Simulation summary

Rb4H2O2BrCl [Pm]
functional: vdW-DF-C09
average electron effective mass: 0.40 m₀

LuGeTe3 [P-31m]
functional: LMBJ
average electron effective mass: 0.40 m₀